Computed values

Calculations on Zr2Fe3Rh [P63/mmc] with r2SCAN yield a PDOS(E_F) of zirconium 4d orbitals per eV per atom of Zr of 0.59, a PDOS(E_F) of iron 3d orbitals per eV per atom of Fe of 0.69 and a PDOS(E_F) of rhodium 4d orbitals per eV per atom of Rh of 0.56.
With r2SCAN, we obtain for TaIrZn [P-62m] an imaginary part of the interband dielectric function at 0.5 eV of 55, an imaginary part of the interband dielectric function at 0.75 eV of 24, an imaginary part of the interband dielectric function at 1 eV of 16, an imaginary part of the interband dielectric function at 1.25 eV of 15, an imaginary part of the interband dielectric function at 1.5 eV of 19 and an imaginary part of the interband dielectric function at 2 eV of 24.